Computed values

| Compound | Symmetry | Method | Result |
|---|---|---|---|
| La2Al2Te | R-3m | PBEsol | electron-phonon resistivity at 300 K 48.5 μΩ·cm |
| trigonal CdZn7Te8 | #156 | PBEsol | ΔEf -0.39 eV per atom |